Simulation summary

Within Hartree-Fock, Ba4F4Na4S3Se in I4mm (remark: doubtful: it includes the strain energy of another functional's geometry) is found to have an energy of mixing ΔE_mix (reference states: BaNaSeF and BaNaSF, both in space group P4/nmm) of 2.294 meV atom⁻¹. Ba2F2Na2SSe in Imma was studied in PBEsol, where its energy of mixing ΔE_mix (reference states: BaNaSeF and BaNaSF, both in space group P4/nmm) equals 3.399 meV atom⁻¹ and its hole conductivity effective mass (directional harmonic mean) equals 0.994 m0.